- BaSrMgAg (space group F-43m): DFT-r2SCAN bare Drude plasma energy 3.98 eV, energy of the lowest plasmon mode 8.01 eV, solar-weighted absorptance of an optically thick sample 41 %, luminous transmittance of a 10 nm thick film 37 %, mean imaginary part of the interband dielectric function from 800 to 2500 nm 20
- Tb$_{5}$Ge$_{3}$B (space group P6$_{3}$/mcm): DFT-r2SCAN bare Drude plasma energy 2.19 eV, lowest unscreened intraband plasma energy over electric-field directions 1.66 eV, energy of the lowest plasmon mode 14.85 eV, solar-weighted absorptance of an optically thick sample 50 %, luminous transmittance of a 10 nm thick film 31 %, spectral extent of optical hyperbolicity 0.00 eV
- YFe$_{5}$B$_{2}$ (space group Immm): DFT-r2SCAN bare Drude plasma energy 4.10 eV, lowest unscreened intraband plasma energy over electric-field directions 3.71 eV, energy of the lowest plasmon mode 18.12 eV, plasmonic figure of merit −ε′/ε″ at 633 nm 0.03, solar-weighted absorptance of an optically thick sample 41 %, luminous transmittance of a 10 nm thick film 21 %
- NbSi (space group Cmcm): DFT-r2SCAN bare Drude plasma energy 5.50 eV, lowest unscreened intraband plasma energy over electric-field directions 4.69 eV, energy of the lowest plasmon mode 20.25 eV, solar-weighted absorptance of an optically thick sample 43 %, luminous transmittance of a 10 nm thick film 23 %, spectral extent of optical hyperbolicity 0.00 eV